Simulation summary

fluorinated monoclinic HfO2(-111), with 18.3 F per nm², surface Hf atom (bonded to 3 O, 4 F and H; 2.2 Å below the adsorbate-free surface's top heavy atom) beside intact adsorbed Si2H6, coverage 0.76 per nm²
functional: PBEsol ΔSCF on r²SCAN+rVV10 geometries
remark: its lab check passed, but had no case like this; the surface is metastable, as it has a lower form; its calibration, in a metal, may not carry over; less sure, as electrons probably drifted into a level that the hole pulls down; less sure for a transition metal in a compound
core-level Hf 4f7/2 binding energy (from the vacuum level of the adsorbate-free surface, calibrated to one measured line): 24.18 eV